Task: estimate the optB88-vdW//rev-vdW-DF2 result for Co(acac)2 adsorbed on Si-terminated CoSi2(111) precovered with 2.7 acac per nm² (1.49 nm² cell, acac: acetylacetonate) (remark: the same calculation in rev-vdW-DF2 missed its lab check on clean surfaces; an adsorbed state may be short-lived; the search may have missed a lower arrangement of the layer).
Answer: adsorption energy (negative if bound) -1.24 eV

Q: What does r2SCAN+rVV10 on r2SCAN geometries give for the recoil ejection of F from the surface of hydroxylated monoclinic HfO₂(1̄11) (2.3 terminal and 2.3 bridging OH per nm²) with OH replaced by F at 3.1 per nm² (T = 0 K, cell area A = 1.31 nm², outward recoil ⊥ surface, F bound to 2 substrate Hf atoms, height −0.81 Å relative to the topmost atom) (remark: not checked against measurements)?
A: The frozen-atom removal energy (to take neutral F far away with every atom frozen) is 7.10 eV.

Q: What does r2SCAN+rVV10 give for the reaction Al-N + CH3OH → Al-OCH3 + H-N of one molecule with one Al-N bond in amorphous AlN network (representative Al–N bond of 1.89 Å, attacked Al 4-coordinated by N, leaving N bonded to 4 Al at 100°, 121° and 122° to the bond, product state) (remark: a learned potential made the glass; other bonds change too; the molecule falls apart with no barrier; the attacked bond doesn't fully break)?
A: The distance from the attacked Al to the leaving N is 1.98 Å, the distance from the attacked Al to the molecule's O is 2.22 Å, the distance from the molecule's O to the transferred H is 2.54 Å and the distance from the leaving N to the transferred H is 1.03 Å.

Q: What does HSE06 band edges on the r2SCAN+rVV10 line-up give for a polar Pca2_1 ZrO₂(001) slab between the (110) faces of two molybdenum electrodes shorted together (8 cation planes thick, bcc Mo strained to fit the film, abrupt single-domain model, polarization counted from cubic fluorite, with 1/2 N added for each outermost cation at its top interface, polarized toward the top interface) (remark: this method missed its lab check)?
A: The electron barrier (interface that the polarization points away from) is 1.78 eV, the electron barrier (interface that the polarization points toward) is 1.24 eV, the hole barrier (interface that the polarization points away from) is 3.79 eV and the hole barrier (interface that the polarization points toward) is 4.33 eV.

Task: estimate the r2SCAN+rVV10 on rev-vdW-DF2 geometries result for an ordered monolayer of the amine C8H19N (R-NH2 → RNH2*, R = octyl) on bare Au(111) (4.58 molecules per nm², 1 per cell) (remark: this kind of calculation missed its lab check; such changes were mostly too negative; without the herringbone reconstruction).
Answer: change in work function on coating -2.75 eV

Q: What does r2SCAN on r2SCAN+rVV10 geometries give for intact adsorbed SiH2 on α-cristobalite SiO2(101) with 2.4 OSiMe3 and 2.4 OH per nm² (coverage 0.61 per nm²) (remark: one of several forms of this termination; at best metastable, as a reacted form is lower)?
A: The shift of the vacuum level by the adsorbate (relative to the adsorbate-free surface) is 0.23 eV.

Task: estimate the LC-ωPBE-D3(BJ)/SMD//B3LYP-D4 result for aqueous Si-N scission with H₃PO₄ as the etching species (SiF₃-NHSi(CH₃)₃ cluster for SiCN) (3 added explicit waters, c(etchant) = 1 mol/L, along the associative path) (remark: this method missed its lab check; in ωB97M-V/SMD it lies below a neighboring minimum, so is no barrier from that side).
Answer: Gibbs energy of the first transition state relative to the separated reactants (Si-O forms, 25 °C) 33.3 kJ/mol and Gibbs energy of the fourth transition state relative to the separated reactants (H transfer, 25 °C) -42.3 kJ/mol

Q: What does optB88-vdW on rev-vdW-DF2 geometries give for an ordered monolayer of the phosphonic acid C18H39O3P (R-PO(OH)2 → RPO3H* + ½ H2, R = octadecyl) on clean TiN(100) surface (surface density 3.2 molecules per nm², 2 in each cell) (remark: not checked against measurements)?
A: The reaction energy per molecule (from the uncoated surface and the gas, negative if favourable) is -5.24 eV.

Q: What does r2SCAN ΔSCF give for an In atom (with a share of the trapped electrons; neighbours O at 2.09, 2.20, 2.20 and 2.46 Å; nearest metal In at 3.13 Å; 1.71 Å from the defect) at an O vacancy (charge 0; the missing O was bonded to 3 In and 1 Zn; nearest metals In at 1.7 Å, In at 2.2 Å, Zn at 2.3 Å, In at 2.7 Å and Zn at 3.4 Å) in a-In-Zn-O (cation ratio In:Zn = 2:1) (remark: not checked against measurements; a learned potential made the glass; it may ionize in a larger cell)?
A: The core-level In 3d binding-energy shift (relative to its element's mean in the defect-free film) is -0.71 eV.

Task: estimate the r2SCAN result for the N-P pair (interstitial N and P on Ru's site) in Ru (space group P63/mmc) (96-site supercell) (remark: not checked against measurements; the interaction reaches far, so further shells and periodic images may matter).
Answer: binding energy (of the most stable configuration found, positive if they attract) 1.155 eV

Q: What does HSE06 give for C on Si's site next to Hf on Si's site in β-Si3N4 (space group P63/m) (charge +1, spin 1/2, about C1 symmetry, nucleus: Si with 4 N at 1.73 Å, 1.73 Å from the atom with the most spin) (remark: the isotropic part lacks core polarization)?
A: The isotropic ²⁹Si hyperfine coupling a is 31.0 MHz and the axial ²⁹Si hyperfine coupling b (A∥ = a + 2b) is 0.57 MHz.

Task: estimate the ωB97M-V//ωB97X-D3(BJ) result for the gas-phase dissociation Zr(NMe2)(OH)3⁺ → Zr(OH)3 + NMe2⁺ (rearranged) (remark: not checked against measurements).
Answer: dissociation energy at 0 K 2.07 eV

Task: estimate the LAK on r2SCAN geometries result for an O atom (bonded to 1 Ga and 3 Zn; 2.58 Å from the defect) at interstitial H (charge -1; as a hydroxyl; nearest metals Zn at 2.4 Å, Zn at 2.5 Å, Ga at 2.6 Å, Ga at 2.8 Å and Zn at 3.0 Å) in a-Ga-Zn-O (cation ratio Ga:Zn = 1:1) (remark: such values missed their lab check; a learned potential made the glass; metals trap two of the electrons; includes a lasting rearrangement of the glass; the sign means little, as η is near 1).
Answer: quadrupole coupling C_Q of ¹⁷O -3.42 MHz

Q: What does HISS give for the Si-for-C substitution in the near-interface region of the SiO₂/4H-SiC(11̄00) stack (0.7 Å into the 4H-SiC from interface 1, at a site bonded to 4 Si, Fermi level at the VBM of 4H-SiC, against Si and graphite) (remark: one site in one model; includes a wider rearrangement of the stack; a charge may be bound only by the small cell; not checked against measurements)?
A: The formation energy (charge 0) is 3.62 eV.

Task: estimate the r2SCAN result for an O atom (bonded to 2 In and 1 Ga; 3.06 Å from the defect) at interstitial H (charge -1; as H on metal; nearest metals Zn at 1.7 Å, In at 1.8 Å, Ga at 2.8 Å, Ga at 2.9 Å and Ga at 3.4 Å) in a-InGaZnO (In:Ga:Zn = 1:4:1) (remark: not checked against measurements; a learned potential made the glass; usually not the lowest form at this charge; without the cell's charged background, about 0.2 eV higher per unit of positive charge; with the core hole its sign may differ).
Answer: initial-state O 1s binding-energy shift (relative to its element's mean in the defect-free film) 0.03 eV and initial-state O 1s binding-energy shift (relative to the same atom without the defect) -0.09 eV

Q: What does PBEsol give for a vanadium-on-C substitution in beta-SiC (net charge +1 e, 2 unpaired e⁻, V relaxed off-site as in an interstitial-vacancy complex)?
A: The distance from V to C (the nearest C among the neighbors of V and of its starting site) is 2.04 Å, the distance from V to C (the 2nd to 3rd nearest C among the neighbors of V and of its starting site) is 2.09 Å, the distance from V to Si (the 3 nearest Si among the neighbors of V and of its starting site) is 2.26 Å, the distance from V to Si (the 4th to 5th nearest Si among the neighbors of V and of its starting site) is 2.50 Å and the distance from V to Si (the 6th nearest Si among the neighbors of V and of its starting site) is 3.22 Å.

Task: estimate the HSE06 result for interstitial O near the interface of amorphous Al2O3 on β-Ga2O3(-201) (0.7 Å into the β-Ga2O3 from interface 1, bonded to 1 Al + 1 Ga + 1 O at charge +1, bonded to 3 Al at charge -2) (remark: one site in one model; this method missed its lab check).
Answer: isotropic O-17 hyperfine coupling of the atom with the most spin (charge state +1) -43.7 MHz

Q: What does HSE06 give for a pair made of a S-on-N substitution and a vacancy on the B sublattice in BN (space group F4̄3m) (charge -1, spin 1/2, about C3v symmetry, nucleus: B with 4 N at 1.51 to 1.60 Å, 3.52 Å from the atom with the most spin, mean of 3 alike) (remark: in a test radical the isotropic part was over 25% off the all-electron value)?
A: The isotropic ¹¹B hyperfine coupling a is 0.00 MHz and the axial ¹¹B hyperfine coupling b (A∥ = a + 2b) is 1.46 MHz.

Task: estimate the LAK ΔSCF on r2SCAN geometries result for an O atom (neighbours Ga at 1.81 Å (which has 4 O), In at 2.05 Å (6 O), In at 2.08 Å (6 O); 3.52 Å from the defect) at an O vacancy (charge +2; the missing O was bonded to 2 In and 1 Ga; nearest metals Ga at 1.9 Å, In at 2.5 Å, In at 2.8 Å, In at 3.2 Å and In at 3.6 Å) in a-In-Ga-O (cation ratio In:Ga = 2:1) (remark: not checked against measurements; a learned potential made the glass; includes a lasting rearrangement of the glass; without the cell's charged background, about 0.2 eV higher per unit of positive charge).
Answer: core-level O 1s binding-energy shift (relative to its element's mean in the defect-free film) -0.32 eV

Q: What does r2SCAN on HSE06 geometries give for a pair made of a Cd-on-Ga substitution and a Zn-on-Ga substitution in cubic GaP (charge -1, spin 1/2, about Cs symmetry, nucleus: P with 4 Ga at 2.36 to 2.37 Å, 7.55 Å from the atom with the most spin) (remark: the isotropic part lacks core polarization)?
A: The isotropic ³¹P hyperfine coupling a is 19.4 MHz and the axial ³¹P hyperfine coupling b (A∥ = a + 2b) is 11.2 MHz.

Task: estimate the HSE06 on r2SCAN geometries result for a Zn atom (bonded to 4 O; 3.64 Å from the defect) at interstitial H (charge -1; as H on metal; nearest metals Zn at 1.6 Å, Zn at 1.8 Å, Zn at 3.0 Å, Zn at 3.0 Å and Zn at 3.2 Å) in a-Ga-Zn-O (cation ratio Ga:Zn = 1:5) (remark: such values missed their lab check; a learned potential made the glass; usually not the lowest form at this charge).
Answer: quadrupole coupling C_Q of ⁶⁷Zn 6.4 MHz

Q: What does r2SCAN+rVV10 with HSE06 band edges give for a Li-on-Sb substitution in orthorhombic Sb₂Se₃ (space group Pnma) (substitutional on Wyckoff letter c (multiplicity 4), selenium coordination number 6, mean neighbour distance 2.95 Å) (remark: a further charge may be stable)?
A: The highest stable charge is 0.00 e and the lowest stable charge is -2 e.

Q: What does r2SCAN+rVV10 give for MgCp2 adsorbed on bare GaN(10-10) (1.01 intact molecules per nm²) (remark: not checked against measurements; partly dissociated, with a bond stretched by over 18%)?
A: The adsorption energy (negative if bound) is -3.05 eV.

Q: What does RPBE on rescaled r2SCAN geometries give for (111) cleavage through a layer of substitutional Rh on Ir sites in Ir (space group Fm3̄m) (3.91 Rh atoms/nm² (1 per 4 primitive surface cells), charge-neutral supercell, cleaved between atomic layers 2.22 Å apart) (remark: not checked against measurements)?
A: The change in the rigid work of separation per Rh atom (from the pure crystal's) is -0.01 eV, the peak traction (in rigid separation, estimated at r2SCAN's peak opening) is 36.6 GPa and the relative change in the peak traction (from the pure crystal's, estimated at r2SCAN's peak opening) is -1.8 %.